| formula | symmetry | functional | energy of mixing from MgS and MgO in the P42/mnm structure [meV/atom] |
|---|---|---|---|
| Mg2SO | #65 | DFT-HSE06 | 75.48 |